| Formula | Symmetry | Method | Average volume per atom [Å³/atom] |
|---|---|---|---|
| orthorhombic Al1 N1 O2 Zn2 | Cmc21 | MACE-MPA-0 (machine-learned potential) | 12 |